## vacuum-separated ZrO2 (-111) slab containing 6 cation layers and constructed from the monoclinic structure (space group P21/c), Sc-doped in the first subsurface cation layer, 2 Sc on Zr sites and 1 oxygen vacancy per 44 Å², unpassivated
LDA on r²SCAN+rVV10 geometries results
remark: the same calculation in r2SCAN+rVV10 missed its lab check; includes a move of the O vacancy to the surface
segregation energy relative to the film centre, negative if favourable: -0.395 eV per Sc